DFT results

Within r2SCAN, a Ga atom (neighbours O at 1.84, 1.88, 2.01 and 2.02 Å; H at 1.67 Å; nearest metal Zn at 3.11 Å; 1.67 Å from the defect) at an O vacancy holding one H (charge -1; as H on metal; the missing O was bonded to 1 In, 1 Ga and 2 Zn; nearest metals Ga at 1.7 Å, Zn at 2.0 Å, Zn at 2.4 Å, In at 3.1 Å and Ga at 3.2 Å) in amorphous InGaZnO4 (remark: such values missed their lab check; a learned potential made the glass; it may ionize in a larger cell; metals trap two of the electrons, and in HSE06 such forms are almost never as stable as charge +1) is found to have a ⁷¹Ga NMR quadrupolar coupling parameter C_Q of 22.5 MHz and a η (EFG) of 0.43.